With DFT (r2SCAN), we obtain for O8 Sr1 V4 (C2/m) a largest atomic spin magnetic moment of 1.730 μ_B.
With DFT (PBE), we obtain for epsilon-FeSi (P213) (at 8 GPa) a volume of 10.6 Å3/atom.
With HSE06@PBE, we obtain for ordered GeSe$_{0.375}$Te$_{0.625}$ (Cm) (+1.5% isotropic strain within the (001) plane) a theoretical electronic band gap of 0.43 eV.
Calculations on Bi1 O6 Pb1 Sb1 (P312) with MACE-MPA-0 (machine-learned potential) yield a ΔH$_{f}$ of -1.34 eV/atom.
Calculations on Al1 Ga1 N3 Y1 (P2$_{1}$) (uniaxial [010] strain of +0.8%) with HSE06@PBE yield a theoretical min. direct gap of 3.966 eV.
With PBE+U, we obtain for Ba1 Cu3 O12 V4 (R$\bar{3}$) a volume of 10.6 Å3/atom.
Calculations on Sn3Si (P-4m2) (-1.5% biaxial strain in the (100) plane) with PBE0 yield a theoretical electronic band gap of 0.55 eV.
With EAM (force field), we obtain for Ag3 Cu3 Ni2 (P$\bar{6}$m2) a volume of 14.9 Å3/atom.